Computed values

WMoSTe₃ [P3m1], neutral vacant S site (VS), 24-atom cell, chemical potentials of the pure elements / rev-vdW-DF2 / defect formation energy: 4.00 eV
FeCoB(1 1 0) slab [Fmmm], 7.1 Å slab / DFT (PBEsol) / work function Φ: 4.57 eV
HfSn₂Se₆ [C2/m], two-dimensional crystal, layer count 2 / PBE+D3(BJ) / IP: 5.79 eV
ordered Ga₀.₂Al₀.₈As(0 1 0) slab [Cm], 4.0 Å slab / HSE06@PBE / electron affinity (EA): 3.43 eV
Al4PAs3 [Amm2] / DFT (LDA) / longitudinal sound velocity v_l (polycrystalline): 6.279 km s⁻¹ / aggregate shear-wave velocity V_S: 3.575 km s⁻¹ / Debye temperature derived from elastic moduli: 424.0 K
ordered PbS₀.₅Te₀.₅(11-20) slab [R-3m], 8.9 Å slab / DFT (r2SCAN) / surface energy: 0.26 J/m2
ordered Cd₀.₅Zn₀.₅Te(11-20) slab [R3m], 4.5 Å slab / DFT (PBE) / IP: 5.44 eV
Hf₃Ru₃BiP₂ [P-6] / DFT (LDA) / volume per atom: 16.0 Å3/atom
Ta₂W₂CN₃ [Cmm2], neutral vacant N site (VN) (next to 4 Ta and 2 W), 32-atom cell, chemical potentials of the pure elements / DFT (r2SCAN) / defect formation energy: 3.80 eV
InAl₅N₆ [P3m1], Mg at the In position (MgIn), 1-in-4 replacement / DFT (PBEsol) / cell length a: 3.141 Å / c lattice constant: 15.63 Å / average distance from the dopant site to its 4 nearest neighbors: 2.019 Å / volume change per atom: -1.155 %
In2NAs [P3m1], (11-20) surface, 7.7 Å film / DFT (PBEsol) / IP: 4.95 eV
Ti₃CN₂ [P2₁/m] / DFT (PBE) / ΔE_f: -1.48 eV per atom